Simulation summary

Formula  System  Functional  Remark  O 1s binding energy shift in the initial-state approximation, relative to the O mean in the pristine film [eV]  Initial-state O 1s core-level shift (CLS) from the same atom's binding energy in the pristine structure [eV]
amorphous InGaZnO4 of low density (5.53 g/cm³)  O atom (bonded to 3 Ga; 2.73 Å from the defect) at an O vacancy holding one H (charge +1; as H on metal; the missing O was bonded to 1 In and 2 Ga; nearest metals Ga at 1.7 Å, In at 2.2 Å, Ga at 2.5 Å, Zn at 3.0 Å and Ga at 3.5 Å)  r2SCAN meta-GGA  not checked against measurements; a learned potential made the glass; without the cell's charged background, about 0.2 eV higher per unit of positive charge; with the core hole its sign may differ  0.82  0.06
amorphous indium gallium zinc oxide with an atomic ratio of In:Ga:Zn = 2:1:1  O atom (bonded to 2 In and 1 Zn; 3.81 Å from the defect) at interstitial H (charge -1; as a hydroxyl; nearest metals Ga at 2.4 Å, Zn at 2.6 Å, Ga at 2.6 Å, Ga at 2.6 Å and In at 2.9 Å)  r2SCAN meta-GGA  not checked against measurements; a learned potential made the glass; the structure isn't a minimum in HSE06; metals trap two of the electrons, and in HSE06 such forms are almost never as stable as charge +1; includes a lasting rearrangement of the glass; without the cell's charged background, about 0.2 eV higher per unit of positive charge; with the core hole its sign may differ  -0.50  -0.06